{"formula": "ordered GaSe0.75S0.25", "sg": "#186", "case": "at 6 GPa", "xc": "rev-vdW-DF2", "directional harmonic mean hole mass ⟨1/m_h*⟩⁻¹ [m₀]": 0.227}
{"formula": "RuIrO4", "sg": "#31", "xc": "SCAN", "remark": "doubtful: it includes the strain energy of another functional's geometry", "formation energy [eV atom⁻¹]": -1.11}